Calculated properties

amorphous InGaZnO4 of low density (5.24 g/cm³), O atom (bonded to 3 In and 1 Zn; to 2 In and 1 Zn without the defect; 3.46 Å from the defect) at an O vacancy holding one H (charge -1; as H on metal; the missing O was bonded to 2 In, 1 Ga and 1 Zn; nearest metals Zn at 1.8 Å, Ga at 1.9 Å, In at 2.0 Å, In at 2.6 Å and In at 3.8 Å) by r²SCAN (remark: not checked against measurements; a learned potential made the glass; it may ionize in a larger cell; metals trap two of the electrons, and in HSE06 such forms are almost never as stable as charge +1; without the cell's charged background, about 0.2 eV higher per unit of positive charge; with the core hole its sign may differ) => initial-state chemical shift of the O 1s binding energy from its mean in the defect-free film -0.40 eV, O 1s binding energy shift in the initial-state approximation, relative to the same atom without the defect 0.23 eV